DFT results

Ba2FeTeO6 (space group C2/m) by HSE06 → computed band-gap energy 2.45 eV
Sn₄Cu₂Pd (space group R3̄m) by r2SCAN → computed band-gap energy 0.00 eV